Simulation summary

| crystal | functional | remark | result |
|---|---|---|---|
| film of cubic DyH2(111) on cubic Si(110) | r²SCAN+rVV10 | this method failed a lab check: work of separation | work of separation 2.07 J/m² |
| Cr(110) on TiO2-ended SrTiO3(001) (cubic perovskite structure) | r²SCAN+rVV10 | this method failed a lab check: a work of adhesion's change between two substrates | work of separation 1.91 J/m²; work of adhesion (at most twice the metal's surface energy) 1.91 J/m²; contact angle 113 degrees |
| R-3m Bi3Se4(0001) on P63/mcm Ta5N6(0001) | r²SCAN+rVV10 | - | work of separation 2.10 J/m²; shortest distance across 2.59 Å; contact potential 1.04 eV |
| film of cubic RuSi(100) on orthorhombic Si2CN4(100) | r²SCAN+rVV10 | - | work of separation 1.62 J/m²; shortest distance across 1.83 Å; interface dipole -0.478 eV |
| film of rhombohedral RbNdSe2(10-14) on tetragonal BaTiO3(100) | r²SCAN+rVV10 | - | work of separation 0.774 J/m²; shortest distance across 2.40 Å; interface dipole -0.258 eV |
| film of hexagonal La(0001) on chalcopyrite AgAlTe2(101) | r²SCAN+rVV10 | this method failed a lab check: work of separation | work of separation 1.77 J/m² |
| Fm-3m Li2S(110) on R-3m SrZrN2(10-14) | r²SCAN+rVV10 | - | work of separation 0.605 J/m²; shortest distance across 2.00 Å; interface dipole 0.911 eV |
| film of orthorhombic YAlO3(110) on antifluorite Be2C(111) | r²SCAN+rVV10 | - | work of separation 1.29 J/m²; shortest distance across 1.65 Å; interface dipole -1.04 eV |
| film of orthorhombic Na2PtO2(001) on cubic Si(110) | r²SCAN+rVV10 | - | work of separation 0.569 J/m²; shortest distance across 3.01 Å; interface dipole -2.25 eV |
| film of monoclinic CuAl(001) on tetragonal YSi2(001) | r²SCAN+rVV10 | - | work of separation 3.25 J/m²; shortest distance across 2.31 Å; contact potential -0.0243 eV |
| film of monoclinic TaAs2(100) on cubic SrF2(111) | r²SCAN+rVV10 | this method failed a lab check: work of separation | work of separation 0.658 J/m² |
| P-4m2 InGaP2(100) [zincblende (110)] on Pnma MoO3(100) | r²SCAN+rVV10 | - | work of separation 0.463 J/m²; shortest distance across 2.29 Å; interface dipole -1.48 eV |
| film of layered LiNbO2(0001) on tetragonal Ba2OTe(001) | r²SCAN+rVV10 | - | work of separation 0.848 J/m²; shortest distance across 2.55 Å; interface dipole -1.41 eV |
| film of L21 Co2FeAl(111) on orthorhombic Ag3PSe4(010) | r²SCAN+rVV10 | this method failed a lab check: work of separation | work of separation 2.47 J/m² |
| RuAl(110)/BaF2(111) (fluorite structure) stack | r²SCAN+rVV10 | this method failed a lab check: a work of adhesion's change between two substrates | work of separation 0.570 J/m²; work of adhesion (at most twice the metal's surface energy) 0.573 J/m²; contact angle 142 degrees |
| film of orthorhombic RuSb2(110) on monoclinic ZrSe3(001), lattice match 2 | r²SCAN+rVV10 | - | work of separation 0.335 J/m²; shortest distance across 2.88 Å; interface dipole -0.752 eV |
| film of fcc Rh(110) on tetragonal YPO4(100) | r²SCAN+rVV10 | this method failed a lab check: work of separation | work of separation 0.984 J/m² |
| film of cubic TiN(100) on trigonal BaSb2O6(11-20) | r²SCAN+rVV10 | this method failed a lab check: work of separation | work of separation 2.30 J/m² |
| film of fcc Cu(110) on cubic Rb2TeCl6(110) | r²SCAN+rVV10 | this method failed a lab check: work of separation | work of separation 1.03 J/m² |
| film of M'-GdTaO4(001) on hexagonal MoSe2(0001) | r²SCAN+rVV10 | - | work of separation 0.349 J/m²; shortest distance across 3.05 Å; interface dipole 0.212 eV |
| Pd(111)/ZrO2(110) (polar orthorhombic hafnia structure) stack | r²SCAN+rVV10 | this method failed a lab check: a work of adhesion's change between two substrates | work of separation 1.62 J/m²; work of adhesion (at most twice the metal's surface energy) 1.62 J/m²; contact angle 98.2 degrees |
| film of cubic VN(100) on orthorhombic BiInO3(010), lattice match 3 | r²SCAN+rVV10 | this method failed a lab check: work of separation | work of separation 1.52 J/m² |
| Imma BaPbO3(110) on I41/amd YVO4(110) | r²SCAN+rVV10 | - | work of separation 1.09 J/m²; shortest distance across 2.21 Å; interface dipole -2.07 eV |
| K(110)/NbC(001) (rock salt structure) stack | r²SCAN+rVV10 | - | work of separation 0.670 J/m²; work of adhesion (at most twice the metal's surface energy) 0.265 J/m²; contact angle 0 degrees; spacing 2.91 Å |
| film of rhombohedral NiS(10-11) on tetragonal Ti5Si4(001) | r²SCAN+rVV10 | - | work of separation 3.03 J/m²; shortest distance across 2.21 Å; contact potential 1.87 eV |
| Pm-3m ScAl3(100) on Pnma NiGe(001) | r²SCAN+rVV10 | - | work of separation 2.54 J/m²; shortest distance across 2.42 Å; contact potential -0.909 eV |
| film of hexagonal Mg(10-10) on B2 TiRe(100) | r²SCAN+rVV10 | - | work of separation 3.73 J/m²; shortest distance across 2.75 Å; contact potential -0.947 eV |
| film of cubic InSb(110) on tetragonal CuGaS2(110) | r²SCAN+rVV10 | - | work of separation 0.351 J/m²; shortest distance across 2.59 Å; interface dipole -0.705 eV |
| film of tetragonal Nb5Te4(110) on TiSi2(111) [Fddd] | r²SCAN+rVV10 | - | work of separation 0.856 J/m²; shortest distance across 2.52 Å; contact potential -0.567 eV |
| Cu(111) on GeO2(0001) (quartz structure) | r²SCAN+rVV10 | this method failed a lab check: a work of adhesion's change between two substrates | work of separation 0.410 J/m²; work of adhesion (at most twice the metal's surface energy) 0.405 J/m²; contact angle 141 degrees |
| Bi(0001)/ZrO2(100) (polar orthorhombic hafnia structure) stack | r²SCAN+rVV10 | this method failed a lab check: a work of adhesion's change between two substrates | work of separation 0.400 J/m²; work of adhesion (at most twice the metal's surface energy) 0.396 J/m²; contact angle 74.1 degrees |
| film of fcc Ag(110) on fergusonite NdNbO4(010) | r²SCAN+rVV10 | this method failed a lab check: work of separation | work of separation 0.640 J/m² |